Simulation summary

Task: estimate the r2SCAN+SOC result for a neutral vacant bromine site (VBr) in rhombohedral Mo3S3Br (space group #148) (28-atom supercell, elemental reference states) (remark: doubtful: it includes the strain energy of another functional's geometry).
Answer: defect formation enthalpy ΔHf 3.2 eV

Q: What does DFT-LDA give for Ta5NbMo6 (space group Immm) (remark: doubtful: it includes the strain energy of another functional's geometry)?
A: The ΔHf is -0.2 eV/atom.

Task: estimate the HSE06+D3(BJ) result for As substituting for S (next to 3 Mo) in TaMoSSe3 (space group P3m1) (1 in 6).
Answer: substitutional energy 2.0 eV

Q: What does r2SCAN+D3(BJ)-ATM give for rhombohedral BaAu6Ge (space group #166)?
A: The cell volume per atom is 22 Å³/atom.

Q: What does DFT (PBEsol) give for the (11-20) surface of Ba2AgAuAs2 (space group P-6m2) (6.8 Å film)?
A: The N(E) within ~0.2 eV of EF is 0.269 states/eV per atom.

Q: What does DFT (PBEsol) give for a zinc atom occupying a copper lattice site (ZnCu) in orthorhombic CuPSe (space group #62) (sublattice concentration 1/8)?
A: The substitutional energy is -0.3 eV.

Task: estimate the HSE06 hybrid DFT result for the (100) facet of melilite-type Ba2CuGe2O7 (slab thickness = 12.7 Å).
Answer: ionization potential 5.1 eV

Q: What does r2SCAN meta-GGA give for Au substituting for Ga in chalcopyrite AgGaSe2 (space group I-42d) (1 in 8)?
A: The substitutional energy is 2.9 eV.

Q: What does DFT (PBEsol) give for the (11-20) surface of Ti3VAl2N2 (space group P3m1) (4.4 Å film)?
A: The surface energy σ is 2.4 J m-2.

Task: estimate the r2SCAN+D3(BJ) result for a silicon atom occupying a gallium lattice site (SiGa) in tetragonal YPd3Ga4 (space group #123) (sublattice concentration 1/16).
Answer: substitutional energy 0.1 eV

Q: What does PET-OMat-S (machine-learned potential) give for the (110) facet of orthorhombic MoCoGe4 (space group #26) (slab thickness = 9.5 Å)?
A: The surface energy σ is 1.0 J m-2.

Q: What does BEEF-vdW give for the (10-10) facet of hexagonal Hf5In (space group #189) (slab thickness = 9.4 Å)?
A: The N(E) within ~0.2 eV of EF is 1.252 states/eV per atom.